Simulation summary

Formula, Case, Theory, Remark, F 1s core-electron binding energy shift (ΔCEBE) relative to F bound to B in an isolated BF3 molecule [eV]
"HfO2(001) (monoclinic, hydroxylated, bridging OH at 7.6 nm⁻²)", "F atom (bonded to B, and to Hf of the surface) of intact adsorbed BF3, adsorbed at a surface density of 0.95 × 10¹⁴ per cm²", HSE06 ΔSCF on r2SCAN+rVV10 geometries, not checked against measurements, -3.52